Simulation summary

Task: estimate the r²SCAN result for the Hf5Sb3 (11-20) surface in P63/mcm.
Answer: γ_surf 1.2 J m-2